DFT results

At the r²SCAN level, monoclinic NbCuO$_{3}$ (11$\bar{1}$) (C2/m) shows a surface energy per unit area of 0.7 J/m². According to r²SCAN, hexagonal InPdHo (30$\bar{3}$2) (P$\bar{6}$2m) has a surface energy per unit area of 1.2 J/m². According to r²SCAN, monoclinic SnGe$_{2}$O$_{6}$ (310) (C2/c) (remark: perhaps lowered by a distortion) has a surface energy per unit area of 1.0 J/m². According to r²SCAN, the (001) surface of Zr2Cr4Si5 (Ibam) has a surface energy per unit area of 1.7 J/m². At the r²SCAN+rVV10 level, hexagonal BiPd (11$\bar{2}$0) (P6$_{3}$/mmc) shows a surface energy per unit area of 1.0 J/m². At the r²SCAN level, rhombohedral V$_{6}$SnO$_{12}$ (0001) (R$\bar{3}$) shows a surface energy per unit area of 0.9 J/m². According to r²SCAN, the (102) surface of chalcopyrite ZnGeAs2 (I-42d) has a surface energy per unit area of 0.7 J/m². At the r²SCAN level, tetragonal Cu$_{2}$MgY$_{2}$ (211) (P4/mbm) shows a surface energy per unit area of 1.1 J/m². At the r²SCAN level, hexagonal GaV$_{2}$N (10$\bar{1}$2) (P6$_{3}$/mmc) shows a surface energy per unit area of 2.0 J/m². According to GGA-PBEsol, tetragonal V$_{5}$GeSi$_{2}$ (211) (I4/mcm) has a surface energy per unit area of 2.7 J/m². According to r²SCAN, trigonal Ga$_{3}$Fe$_{2}$ (10$\bar{1}$0) (P$\bar{3}$m1) has a surface energy per unit area of 1.4 J/m². At the r²SCAN level, monoclinic In$_{8}$Ra$_{8}$O$_{19}$ (130) (Cm) (remark: may be polar) shows a surface energy per unit area of 0.9 J/m². At the r²SCAN level, tetragonal PtTi$_{2}$ScN (100) (I4/mcm) shows a surface energy per unit area of 2.1 J/m². At the r²SCAN level, the (031) surface of Ti2Rh5Al (Pbam) shows a surface energy per unit area of 2.5 J/m². According to r²SCAN+rVV10, KNd₂CuS₄(011) (Cmcm) has a surface energy per unit area of 0.8 J/m². At the r²SCAN level, cubic SnHfCu$_{2}$ (111) (Fm$\bar{3}$m) shows a surface energy per unit area of 0.8 J/m². At the r²SCAN level, rutile-type RuO$_{2}$ (210) shows a surface energy per unit area of 1.6 J/m². At the r²SCAN+rVV10 level, tetragonal Ti$_{6}$ON$_{2}$ (210) (P4$_{2}$/mnm) shows a surface energy per unit area of 2.5 J/m². According to r²SCAN, triclinic CoTi$_{7}$C$_{16}$O$_{48}$ ($\bar{1}$11) (P$\bar{1}$) (remark: may be polar) has a surface energy per unit area of 0.4 J/m². According to r²SCAN+U, spinel Mg$_{2}$GeO$_{4}$ (310) has a surface energy per unit area of 2.0 J/m². At the r²SCAN level, tetragonal TaHf$_{2}$Si$_{2}$ (221) (P4/mbm) shows a surface energy per unit area of 2.5 J/m². According to r²SCAN, a (01$\bar{1}$2) slab of keithconnite (Pd$_{20}$Te$_{7}$) has a surface energy per unit area of 0.8 J/m². According to r²SCAN, the (001) surface of Rb2TiSi6O15 (Cc) has a surface energy per unit area of 1.1 J/m². According to r²SCAN, cubic ZrB$_{12}$ (311) (Fm$\bar{3}$m) has a surface energy per unit area of 2.9 J/m². At the r²SCAN+rVV10 level, monoclinic CdAgTlTe$_{3}$ (31$\bar{2}$) (Cm) shows a surface energy per unit area of 0.4 J/m². At the r²SCAN+rVV10 level, tetragonal GaHg$_{2}$AgTe$_{4}$ (101) (I$\bar{4}$2m) (remark: perhaps lowered by a distortion) shows a surface energy per unit area of 0.3 J/m². According to r²SCAN, orthorhombic MgB$_{2}$C$_{2}$ (001) (Cmce) has a surface energy per unit area of 1.6 J/m². At the r²SCAN level, the (021) surface of CaAu6 (C2/c) shows a surface energy per unit area of 0.9 J/m². According to r²SCAN, tetragonal Sn$_{2}$Ni$_{2}$NbSc (114) (I$\bar{4}$2d) (ISPIN = 1) (remark: may be polar) has a surface energy per unit area of 2.1 J/m². At the r²SCAN+rVV10 level, the (10-14) surface of SnAs3 (R-3m) shows a surface energy per unit area of 0.5 J/m². According to r²SCAN, the (211) surface of CaCu9Si2 (I41/amd) has a surface energy per unit area of 1.5 J/m². At the r²SCAN level, orthorhombic CdNa$_{2}$Cl$_{4}$ (101) (Pbam) shows a surface energy per unit area of 0.2 J/m².